{"formula": "diamond cubic Si", "sg": "Fd-3m", "case": "Au on Si's site next to Te on Si's site, charge +1, spin 1, about C3v symmetry, nucleus: Si with 4 Si at 2.35 to 2.36 Å, 5.92 Å from the atom with the most spin, mean of 6 alike", "xc": "HSE06", "remark": "the ground state is unsure; the isotropic part lacks core polarization", "²⁹Si isotropic hyperfine coupling constant [MHz]": -10.3, "axial component b of the ²⁹Si hyperfine tensor (A∥ = a + 2b) [MHz]": -2.32}
{"formula": "4H-silicon carbide", "sg": "P6_3mc", "case": "complex formed by Be substituting for Si and vanadium substituting for Si, 4H polytype, charge 0, spin 1/2, on the hexagonal site of Si and the quasi-cubic site of Si, about C1 symmetry, nucleus: Si with 4 C at 1.86 to 1.90 Å, 1.86 Å from the atom with the most spin, the highest in isotropic coupling's size of 3 such", "xc": "HSE06", "remark": "the isotropic part lacks core polarization", "²⁹Si isotropic hyperfine coupling constant [MHz]": 27.7, "axial component b of the ²⁹Si hyperfine tensor (A∥ = a + 2b) [MHz]": -1.33}